Simulation summary

## Cl monomer on W(110)
r2SCAN+rVV10 results
shortest distance to an W atom at the most stable adsorption site: 2.48 Å
adatom z coordinate at its ground-state site, with the clean surface's topmost atom at z = 0: 1.92 Å
Bader charge at the most stable site: -0.63 e
unsigned Hirshfeld spin moment of the adatom in its ground-state adsorption site: 0.00 Bohr magnetons